DFT results

HSE06, with r2SCAN's spin-orbit correction predicts that SbI$_{2}$Cl [P$\bar{1}$, No. 2] (light: 405, lifetime: 1, gap: HSE06, bands: semilocal) has a theoretical band gap in the cell of 2.62 eV. r2SCAN meta-GGA gives the (221) face of TiW$_{2}$Fe [Fm$\bar{3}$m, No. 225] a surface energy of 2.75 J/m². r2SCAN meta-GGA gives LaNbO$_{3}$ [Pnma, No. 62] a density of 6.89 g/cm³, an energy above competing phases of 171 meV/atom and a cohesive energy of 6.84 eV/atom. GGA-PBEsol gives MoTcP2 [P-6m2] a shear modulus of 108 GPa and a Young's modulus of 283 GPa. r2SCAN meta-GGA predicts that Ba$_{2}$La$_{2}$NiAs$_{4}$ [Pmmn, No. 59] has a volume of 30.4 Å³ per atom. r2SCAN meta-GGA predicts that Fe$_{3}$Rh$_{3}$Pt$_{2}$ [R$\bar{3}$m, No. 166] has a bulk modulus of 230 GPa. HSE06 hybrid DFT predicts that RbAgFeF$_{6}$ [I$\bar{4}$m2, No. 119] has a largest atomic moment of 4.02 μB, a magnetisation of 0.00 T and a lead of parallel spins over the best other order of -2 meV per magnetic atom. r2SCAN meta-GGA predicts that CrNiSi [Pnma, No. 62] has a net moment of 0.00 μB per atom. r2SCAN meta-GGA gives the (221) surface of Mn3Pd [Pm-3n] a surface energy of 1.66 J/m². r2SCAN meta-GGA gives Ta$_{4}$Nb$_{2}$Fe$_{7}$H$_{3}$ [R32, No. 155] an energy of formation of -0.07 eV per atom. r2SCAN+rVV10 predicts that LaYNi2Te5 [P1] has a density of 6.85 g/cm³, an energy above competing phases of 57 meV/atom, a cohesive energy of 4.46 eV/atom and a states at Fermi level of 0.23 per eV per atom. HSE06+D3 gives MgMoF$_{8}$ [P$\bar{3}$, No. 147] a theoretical band gap of 5.56 eV. r2SCAN meta-GGA predicts that ZnTa$_{2}$O$_{5}$ [P$\bar{1}$, No. 2] has a net moment of 0.00 μB per atom. HSE06 hybrid DFT gives Ag$_{6}$O(SeO$_{4}$)$_{2}$ [Fm$\bar{3}$m, No. 225] an energy of formation of -0.37 eV per atom. G₀W₀@HSE06 predicts that Cu$_{2}$MnSiO$_{4}$ [I$\bar{4}$2m, No. 121] (start: HSE06) has a band gap by G0W0 from HSE06 of 1.51 eV, a least direct gap within one spin by G0W0 from HSE06 of 1.62 eV, a splitting of the conduction edge between the spins by G0W0 from HSE06 of 0.20 eV and a splitting of the valence edge between the spins by G0W0 from HSE06 of 0.07 eV. r2SCAN+rVV10 predicts that NbP$_{2}$Se$_{7}$ [Pbam, No. 55] has a density of 4.63 g/cm³, an energy above competing phases of 0 meV/atom and a cohesive energy of 3.64 eV/atom. r2SCAN meta-GGA gives TlRuO$_{4}$ [P2/c, No. 13] a net moment of 0.00 μB per atom. r2SCAN meta-GGA gives Ti4VO5 [C2/m] a net moment of 0.00 μB per atom. r2SCAN+U predicts that the (010) face of hexagonal tungsten bronze iron(III) fluoride has a surface energy of 0.52 J/m². r2SCAN meta-GGA predicts that LuRu$_{2}$Sb [Fm$\bar{3}$m, No. 225] has a net moment of 0.00 μB per atom. r2SCAN meta-GGA predicts that KWN$_{2}$ [I$\bar{4}$2d, No. 122] has a density of 5.61 g/cm³, an energy above competing phases of 64 meV/atom and a states at Fermi level of 0.44 per eV per atom. r2SCAN+rVV10 gives TaAs [P-6m2] a volume of 17.2 Å³ per atom. r2SCAN meta-GGA predicts that HoTi$_{2}$Al [I4/mmm, No. 139] (remark: 4f moments left out; the magnetic order is undecided) has a largest atomic moment of 0.49 μB, a magnetisation of 0.07 T and a size of the spin polarisation at Fermi level of 8 %. r2SCAN+rVV10 predicts that Si2Bi2Se [P2/m] has a density of 6.36 g/cm³, a cohesive energy of 3.55 eV/atom and a states at Fermi level of 0.107 per eV per atom.